Computed values

According to ωB97M-V/SMD//B3LYP-D4 with 12 explicit outer waters and a learned potential's vibrations, the aqueous conversion of [ZnI2(H2O)2] (tetrahedral, singlet) to [ZnI2(H2O)4] (octahedral, singlet) (balanced by liquid water) (remark: not checked against measurements; unsure by about 10 kJ/mol) has a ΔG° at 25 °C of 1.0 kJ mol⁻¹.